DFT results

## hydroxylated m-HfO2(-111) surface with terminal OH, bridging OH and H2O coverages of 2.3, 2.3 and 2.3 nm⁻², surface Hf atom (bonded to 6 O, and to 2 F of the adsorbate; 1.6 Å below the adsorbate-free surface's top heavy atom) beside reacted F2 (split into 2 × F (on Hf)), θ = 0.76 nm⁻²
PBEsol ΔSCF on r2SCAN+rVV10 geometries results
remark: its lab check passed, but had no case like this; its calibration, in a metal, may not carry over; other products may be lower; less sure for a transition metal in a compound
core-level Hf 4f7/2 binding energy (from the vacuum level of the adsorbate-free surface, calibrated to one measured line): 20.75 eV